DFT results

With RPBE on r²SCAN geometries, we obtain for the recoil ejection of HfCl3 from the surface of amorphous HfO2 with 6.7 OH per nm², then modified (added HCl: 5.0 per nm²) (outward-normal kick to the whole HfCl3 group incl. shared ligands, 4 Hf-O and 1 Cl-Hf bonds to the surface, Hf 1.85 Å below the highest atom, 1.19 nm² cell, 0 K) (remark: not checked against measurements; a learned potential made the glass) an unrelaxed binding energy of HfCl3 (cost of removal as a neutral unit, all atoms fixed) of 11.31 eV. Calculations on a Zn atom (with a share of the trapped electrons; neighbours O at 1.98, 2.04 and 2.09 Å; nearest metal Ga at 2.35 Å; 1.25 Å from the defect) at an O vacancy with one H 4.1 Å away (charge -1; as H on metal; the missing O was bonded to 2 Ga and 1 Zn; the metals nearest to the vacant site are Zn at 1.3 Å, Ga at 1.4 Å, Ga at 2.5 Å, Ga at 3.3 Å and Ga at 3.7 Å) in a-GaZnO (Ga:Zn = 2:1) with HSE06 ΔSCF on r²SCAN geometries (remark: not checked against measurements; a learned potential made the glass; metals trap two of the electrons; includes a lasting rearrangement of the glass; without the cell's charged background, about 0.2 eV higher per unit of positive charge) yield an E_B(Zn 2p) − ⟨E_B(Zn 2p, defect-free film)⟩ of -0.77 eV. Calculations on interstitial hydrogen in amorphous indium zinc oxide (In:Zn = 1:3) (153-atom cell, configuration 3, Fermi energy at the conduction band edge, ½H2 reference) with DD-PBE0 (remark: a learned potential made the glass; not checked against measurements; includes a lasting rearrangement of the glass) yield a minimum E_form over sites (q = -1, hydroxyl next to 2 trapped electrons) of 0.41 eV. Calculations on a 6-layer stack of WSe2 in AbA CaC AbA BcB CaC AbA stacking (sites lettered from the bottom, anions in capitals) with r²SCAN+rVV10 (remark: not checked against measurements) yield a VBM weight on layer 6 from the bottom of 16 %, an energy of the conduction band bottom at 0.56 of the Γ-to-K line with the top-side vacuum level set to zero of -3.963 eV, a wavefunction weight on layer 1 from the bottom at the conduction band edge E_c of 13 %, a wavefunction weight on layer 2 from the bottom at the conduction band edge E_c of 38 %, a wavefunction weight on layer 3 from the bottom at the conduction band edge E_c of 31 % and a wavefunction weight on layer 4 from the bottom at the conduction band edge E_c of 14 %. Calculations on an O atom (bonded to 4 Zn; 2.97 Å from the defect) at an O vacancy holding one H (charge -1; as H on metal; the missing O was bonded to 4 Zn; nearest metals Zn at 1.6 Å, Zn at 1.7 Å, Zn at 1.7 Å, Zn at 2.2 Å and Zn at 3.5 Å) in a-GaZnO (Ga:Zn = 1:5) with HSE06 on r²SCAN geometries (remark: such values missed their lab check; a learned potential made the glass; metals trap two of the electrons, and in HSE06 such forms are almost never as stable as charge +1) yield a ¹⁷O quadrupolar coupling constant C_Q of -1.93 MHz. Calculations on the H-Al pair (H_{i}–Al_{Zr}) in ordered Hf0.5Zr0.5O2 in Pc (net magnetization 1 μB (q = -1), 0 μB (q = -2), metastable geometry for q = -1) with HISS + one-dimensional multiphonon theory with HSE06 coupling (remark: one charge is never the lowest (negative U); such values missed their lab check badly, and real capture can be far faster) yield a direct multiphonon-emission cross section for conduction-band electron capture at 300 K, q = -1 of 2e-17 cm². Calculations on the vacancy-Se pair (V_{In}–Se_{P}) in InP (charge -1, spin 1/2, about Cs symmetry, nucleus: Se with 3 In at 2.64 to 2.66 Å, part of the defect, 4.17 Å from the atom with the most spin) with PBEsol on HSE06 geometries (remark: the isotropic part lacks core polarization; in a test radical the isotropic part was over 25% off the all-electron value) yield an A_iso(⁷⁷Se) of -3.49 MHz and a ⁷⁷Se anisotropic HFCC A_dip (A∥ = A_iso + 2A_dip) of 1.83 MHz. Calculations on a Zn atom (bonded to 4 O; 3.95 Å from the defect) at interstitial H (charge -1; as H on metal; nearest metals In at 1.8 Å, In at 2.8 Å, Zn at 2.9 Å, Ga at 3.2 Å and In at 3.2 Å) in amorphous indium gallium zinc oxide with an atomic ratio of In:Ga:Zn = 10:1:1 with r2SCAN (remark: not checked against measurements; a learned potential made the glass; usually not the lowest form at this charge; includes a lasting rearrangement of the glass; without the cell's charged background, about 0.2 eV higher per unit of positive charge; with the core hole its sign may differ) yield an initial-state Zn 1s binding energy relative to the average for zinc in the defect-free film of -0.09 eV and a Zn 1s binding energy shift without final-state effects, relative to the same atom in the absence of the defect of -0.02 eV. Calculations on one additional Ni atom in an amorphous SiOₓ network with x = 1.5 (ensemble mean over amorphous models, lowest-energy site in each) with PBEsol on r²SCAN geometries (remark: not checked against measurements; the glass is a bond-switching model) yield a charge-state transition level (-/0) referenced to the VBM of 2.29 eV. With RPBE on r²SCAN geometries, we obtain for one impact of a neutral 25 eV Kr atom on amorphous SiO2 with 1.4 free OH per nm² (incident along the normal, aimed at a point 0.1 Å from the highest Si atom, on a line that passes 1.28 Å from O at the top and 1.96 Å from H 0.1 Å above the top, slab at 0 K) (remark: not checked against measurements; one trajectory, not a mean; a learned potential made the glass) a net impact-induced energy change after slab relaxation, counting departed species at rest and taking the unimpacted slab plus free projectile as zero of 4.13 eV. With r²SCAN + one-dimensional multiphonon theory with HSE06 coupling, we obtain for interstitial As in zinc-blende GaAs in F-43m (net spin 1 μB at charge 0 and 0 μB at charge -1, in a metastable form at charge 0) (remark: other routes probably dominate; such values missed their lab check badly, and real capture can be far faster) a direct multiphonon-emission cross section for conduction-band electron capture at 300 K, q = 0 of 3.2e-16 cm². With HSE06//r²SCAN+rVV10, we obtain for the reaction O(surface) + H2S(g) → S(surface) + H2O(g) on initially bare anatase TiO2(001), after replacing 7.0 O per nm² by S (1.28 nm² cell) (remark: not checked against measurements; the starting surface has a lower form) an interval-averaged reaction energy (coverage from 5.5/nm² to the current coverage) of 0.39 eV. Calculations on a Ga atom (bonded to 4 O; 3.90 Å from the defect) at an O vacancy (charge +2; the missing O was bonded to 2 In, 1 Ga and 1 Zn; nearest metals In at 2.3 Å, In at 2.3 Å, Ga at 2.3 Å, Zn at 2.4 Å and Ga at 3.6 Å) in amorphous In-Ga-Zn oxide (In:Ga:Zn = 3:2:1) with HSE06 on r²SCAN geometries (remark: such values missed their lab check; a learned potential made the glass; includes a lasting rearrangement of the glass) yield a ⁷¹Ga C_Q of 20.0 MHz. Calculations on Ga migration by the vacancy mechanism in W in Im-3m (path: the lowest for long-range travel, on W's site, paired with a vacancy of W) with RPBE (remark: the same calculation in PBEsol missed its lab check) yield a migration volume (positive if pressure raises the barrier) of 0.3 Å3, a dE_m/dε for in-plane biaxial strain, (110) plane (ε > 0 in tension, min. over orientations) of -68 meV/%, a highest slope of migration energy vs. tensile biaxial strain in the (110) plane among hop orientations of 40 meV/%, a min. dE_m/dε over orientations (uniaxial stress ∥ [100], tensile ε > 0) of -15 meV/% and a maximum strain derivative of the migration barrier over orientations, uniaxial stress along [100] (tensile strain positive) of 3 meV/%. Calculations on a near-interface V_Ga at HfO2/GaN(0001) (d = 0.9 Å from interface 1 into GaN, (0001) Ga-face of GaN abutting HfO2, NN: 3 N + 1 O) with TASK (remark: one site in one model; a metastable level in HSE06; includes a wider rearrangement of the stack; the same calculation in HSE06 missed its lab check) yield a thermodynamic charge transition level ε(0/-1) referenced to the GaN valence band maximum of 0.46 eV. Calculations on a free-standing 0.49 nm thick (0001) film of Ta2N in P-3m1 (3 atomic layers, both faces Ta-terminated and cut 1.26 Å above the next N layer, 300 K, current along [11-20]) with PBEsol on rescaled r²SCAN geometries (remark: not checked against measurements) yield a ballistic conductance per unit width of 5.54 G₀/nm, an area-specific ballistic conductance G_bal/A of 0.881 ×10¹⁵ S/m², a bulk-normalized ballistic conductance per area of 1.27 and a ratio of electrical conductivity to that of the bulk for a common constant relaxation time of 1.22. Calculations on Al replacing Si at the Σ = 3 (112)[1-10] symmetrical tilt grain boundary in C1 (fluorite) CoSi2 (solute coverage of 0.96 nm⁻²) with r²SCAN + Landauer transport (remark: this method missed its lab check on pure metals' clean boundaries; may not be converged) yield an impurity-induced excess boundary resistance (resistance × area) of 0.080 fΩ m², a specific resistance of 1.78 fΩ m², an electron reflection coefficient R (mean) of 59.1 % and a Landauer G/A of 0.3313 ×10¹⁵ S/m². Calculations on an O atom (bonded to 4 Zn; 2.85 Å from the defect) at an O vacancy holding two H (charge +2; as one H on metal and a hydroxyl; the missing O was bonded to 2 In and 2 Zn; nearest metals Zn at 1.9 Å, Zn at 1.9 Å, In at 2.6 Å, In at 2.9 Å and Zn at 3.3 Å) in a-InZnO (In:Zn = 1:5) with HSE06 on r²SCAN geometries (remark: such values missed their lab check; a learned potential made the glass; the sign means little, as η is near 1) yield a ¹⁷O quadrupolar coupling constant C_Q of -2.59 MHz. Calculations on H2O2* → 2 OH* on CH2CHCH2-precovered Ir(111) (2.9 CH2CHCH2/nm²) (A = 1.03 nm²) with harmonic transition-state theory on rev-vdW-DF2 (remark: this method missed its lab check on clean surfaces' barriers; any barrier to entering the layer is left out) yield a log₁₀ of the reaction probability per gas-surface collision at 300 °C, without blocking by the layer of 0.0. Calculations on the Pt(PF3)3 adsorbate on Pt(111) with rev-vdW-DF2 (remark: some starts fell apart, so it may be short-lived) yield a shortest Pt(adsorbate)–Pt(surface) bond length of 2.70 Å, a r(Pt–P) within the adsorbate of 2.29 Å and a longest fluorine-phosphorus bond length in the adsorbate of 1.58 Å. With r2SCAN, we obtain for the F-Al pair (F_{O}–Al_{Mg}) in MgO (charge 0, atom: F with 5 Mg at 1.81 to 2.36 Å, part of the defect) a ground-state partial charge on fluorine from Bader analysis of -0.99 e. Calculations on Cl trapped at a vacancy of Si in RhSi in Pnma (Cl next to 6 Rh and 2 Si, including the vacancy's formation, Cl taken from Cl2 gas, removed Si referred to the pure element) with RPBE on rescaled r²SCAN geometries (remark: not checked against measurements) yield an E_sol (no ZPE) of 3.30 eV and an energy of solution corrected for zero-point vibrations using r2SCAN frequencies of 3.32 eV. Calculations on the gas-phase Ti(CH3)Cl3···AlH(CH3)2 adduct formed prior to ligand exchange to TiH(CH3)Cl2 and Al(CH3)2Cl (calculated as a singlet) with r²SCAN-D4//ωB97X-D3(BJ) (remark: not checked against measurements) yield a relative enthalpy at 298 K (vs. separated reactants) of -56.7 kJ/mol. Calculations on a single Sb adatom at a B step (with a triangular microfacet) of Pd(111) with RPBE (remark: the same calculation in r2SCAN+rVV10 missed its lab check on barriers; the slab's magnetism may be an artefact) yield a migration barrier on the upper terrace, by hopping of 0.113 eV, a diffusion barrier for hopping along the lower step edge of 0.514 eV, an interlayer hopping barrier E_a, upper step edge → lower terrace of 0.742 eV, an E_ES (hopping), descent saddle relative to terrace saddle of 0.750 eV, an activation energy for step descent via the exchange mechanism, starting at the upper edge of 0.043 eV and an Ehrlich-Schwoebel (ES) barrier, exchange mechanism, as descent saddle minus terrace saddle of 0.051 eV.